## FeSnS3 (Cc), element: Fe
r2SCAN+U (U by linear response) results
energy gap Eg in r2SCAN+U (Hubbard parameter computed with the same functional, without V): 1.10 eV

## trigonal V2LiF6 (No. 163), element: V
r2SCAN+U (U by linear response) results
energy gap Eg in r2SCAN+U (Hubbard parameter computed with the same functional, without V): 3.41 eV

## Mn2CrI6 (P21/c), element: Cr
r2SCAN+U (U by linear response) results
energy gap Eg in r2SCAN+U (Hubbard parameter computed with the same functional, without V): 2.27 eV

## orthorhombic MnCoS2 (No. 26), element: Co
r2SCAN+U (U by linear response) results
energy gap Eg in r2SCAN+U (Hubbard parameter computed with the same functional, without V): 2.55 eV

## monoclinic Cr2Cs2Cl5F (No. 9), element: Cr
r2SCAN+U (U by linear response) results
energy gap Eg in r2SCAN+U (Hubbard parameter computed with the same functional, without V): 3.93 eV